CAM-B3LYP predicts that ordered PbS₀.₆Se₀.₄ (R3̄m) (-4.5% uniaxial deformation along [0001], cell otherwise fixed) has a theoretical direct gap E_g,dir of 2.994 eV, an elastic strain energy of 15.63 meV/atom and a uniaxial stress σ (positive in tension) of -3.969 GPa.
PBEsol predicts that FeVF₆ (Fm3̄m) (remark: not the ground state; doubtful: the cells may be in different spin or electronic states, so their differences needn't come from the stated change; without LO-TO splitting) has a maximum zone-center phonon frequency (no LO-TO splitting) of 546 cm^-1.